{"compound": "tetragonal LiCdPS4", "space_group": "I-4, No. 82", "method": "r²SCAN", "mean electron effective mass [m_e]": 1.40}
{"compound": "monoclinic SrV2O6", "space_group": "C2/m, No. 12", "method": "r²SCAN", "mean electron effective mass [m_e]": 12.00}
{"compound": "YInSnBr6", "space_group": "P312", "method": "r2SCAN+rVV10", "mean electron effective mass [m_e]": 1.60}
{"compound": "Sr(IO3)2·H2O", "space_group": "C2/c", "method": "r²SCAN", "mean electron effective mass [m_e]": 0.96}
{"compound": "orthorhombic AlPu3S6", "space_group": "Cmc21, No. 36", "method": "r²SCAN", "mean electron effective mass [m_e]": 20.00}
{"compound": "hexagonal La3FeInS7", "space_group": "P63, No. 173", "method": "r²SCAN", "mean electron effective mass [m_e]": 6.80}
{"compound": "monoclinic C11H16N4O5", "space_group": "P21, No. 4", "method": "r2SCAN+rVV10", "mean electron effective mass [m_e]": 6.70}
{"compound": "rhombohedral InNbO3", "space_group": "R-3, No. 148", "method": "r²SCAN", "mean electron effective mass [m_e]": 1.50}
{"compound": "V4O5(PO4)2", "space_group": "P1", "method": "r2SCAN+U", "mean electron effective mass [m_e]": 2.60}
{"compound": "monoclinic CsAc(SO4)2", "space_group": "P21/m, No. 11", "method": "r²SCAN", "mean electron effective mass [m_e]": 0.51}
{"compound": "monoclinic CsLiCaCl4", "space_group": "P21/m, No. 11", "method": "r2SCAN+rVV10", "mean electron effective mass [m_e]": 0.54}
{"compound": "rhombohedral Ni2CoTeO6", "space_group": "R3, No. 146", "method": "r2SCAN+U", "mean electron effective mass [m_e]": 0.42}
{"compound": "monoclinic Na3BP2O8", "space_group": "C2/c, No. 15", "method": "r²SCAN", "mean electron effective mass [m_e]": 0.56}
{"compound": "trigonal FrAg3O2", "space_group": "P-3m1, No. 164", "method": "r2SCAN+rVV10", "mean electron effective mass [m_e]": 1.10}
{"compound": "orthorhombic Ba2Ag2ZnO2Se2", "space_group": "Cmce, No. 64", "method": "r²SCAN", "mean electron effective mass [m_e]": 0.30}
{"compound": "hexagonal La3NiGaS7", "space_group": "P63, No. 173", "method": "r²SCAN", "mean electron effective mass [m_e]": 5.40}